DFT results

Within vdW-DF-cx, the (100) Sn₆Au₂Pd surface in No. 12 (5.0 Å thick film) is found to have a density of states within about 0.2 eV of the Fermi level of 0.489 states/eV per atom.
BiSc₃Se₄TeS in No. 8 was studied in LAK (remark: doubtful: it includes the strain energy of another functional's geometry), where its energy of mixing from Bi4Se4TeS and Sc4Se4TeS in the C2/m structure equals 6.028 meV/atom.
An Ag substitutional on Rh in NiRh₂Sc in No. 123 (sublattice concentration 1/16) was studied in DFT (r2SCAN), where its substitution energy equals 0.8 eV.
The (001) surface of SrPtH4 in Immm (7.0 Å film) was studied in hybrid DFT (HSE06), where its calculated band gap equals 3.1 eV.
VTa₄N₅ in No. 187 was studied in hybrid DFT (HSE06), where its density of states within about 0.4 eV of the Fermi level equals 0.039 states/eV per atom.
An Al substitutional on Ge in cobalt metagermanate (CoGeO₃) in No. 15 (sublattice concentration 1/8) was studied in hybrid DFT (HSE06), where its calculated widest gap near the Fermi level equals 0.795 eV, its calculated gap between filled and empty levels equals 0.768 eV, its net spin moment of the cell equals 25 μB and its largest spin moment on one atom equals 3.113 μB.
Within DFT (r2SCAN), Fe₄Nb₃ZrP₄ in No. 6 is found to have a bulk modulus of 250 GPa.
A neutral Sn-on-Ge antisite defect (next to 6 Se) in Sn₂Ge₂S₃Se₅ in No. 156 (supercell of 36 atoms) was studied in r2SCAN+D3(BJ), where its mean outward shift of the defect site's first shell of neighbours equals 0.108 Å and its largest shift of a host atom equals 0.115 Å.
A Sn substitutional on W (site 1 of 2) in W₄Ta₃N₇ in No. 187 (25% Sn-doped) was studied in rSCAN, where its density of states within about 0.4 eV of the Fermi level equals 0.287 states/eV per atom.
the (100) AlAu₂Ti₅ surface in No. 139 (10.0 Å thick film) was studied in r2SCAN+SOC, where its density of states within about 0.2 eV of the Fermi level equals 1.101 states/eV per atom.
Within DFT (LDA), the (110) surface of V2Ru2Ga in Cmcm (5.9 Å film) is found to have a density of states within about 0.2 eV of the Fermi level of 0.893 states/eV per atom.
Bi₂GaZr₆ in No. 189 was studied in DFT (r2SCAN), where its density equals 8.360 g/cm³, its mean distance to the nearest neighbour equals 2.887 Å, its lattice constant a equals 7.714 Å, its lattice constant c equals 3.990 Å and its mean distance from Zr to its 11 nearest neighbours equals 3.191 Å.
A Cd substitutional on Al in monoclinic aluminum niobate (sublattice concentration 1/6) was studied in HISS, where its calculated widest gap near the Fermi level equals 2.958 eV, its calculated gap between filled and empty levels equals 2.675 eV, its net spin moment of the cell equals 1 μB and its largest spin moment on one atom equals 0.750 μB.
Within DFT (r2SCAN), InPd₂Ca₂ in No. 15 is found to have a bulk modulus of 64 GPa.
Within DFT-PBEsol, the (010) Al₂Mn surface in No. 70 (7.9 Å thick film) is found to have a work function of 4.8 eV.
Within PBEsol+DMFT, FeCo2 in R3m is found to have a largest lasting moment of a d shell in the paramagnet of 2.410 μB and a largest instantaneous moment of a d shell of 2.712 μB.
A neutral Hf vacancy defect (site 5 of 5) in ordered Hf₃In₀.₇₅Ga₀.₂₅ in No. 123 (supercell of 32 atoms) was studied in TM, where its density of states within about 0.4 eV of the Fermi level equals 0.898 states/eV per atom.
Within hybrid DFT (HSE06), TiCaN₂ in No. 59 is found to have a calculated band gap of 1.9 eV.
Within MS1, the (100) Cu₃Ni₄Ti surface in No. 139 (9.1 Å thick film) is found to have a density of states within about 0.2 eV of the Fermi level of 0.645 states/eV per atom.
A neutral Mg vacancy defect (4-fold site) in Sn₂CdMg₃O₈ in No. 12 (28-atom supercell, elemental reference states) was studied in AM05 (remark: doubtful: it includes the strain energy of another functional's geometry), where its formation energy equals 8.1 eV.
A (111) film of Ir6Al2B (about 9 Å thick (on the ordered crystal's own axes), with Ga for the outermost Al) was studied in HSEsol, where its work function equals 5.3 eV.
Within DFT (r2SCAN), a neutral In-on-Ga antisite defect in AlGa₂InAs₄ in No. 12 (32-atom supercell, elemental reference states) (remark: doubtful: it includes the strain energy of another functional's geometry) is found to have a formation energy of 0.0 eV.
Within optPBE-vdW, InNiLu in No. 189 is found to have a density of states within about 0.4 eV of the Fermi level of 0.657 states/eV per atom.
Within DFT-PBEsol, the (110) ordered Hf₀.₆Ti₀.₄N surface in No. 139 (8.8 Å thick film) is found to have a surface energy of 1.6 J/m².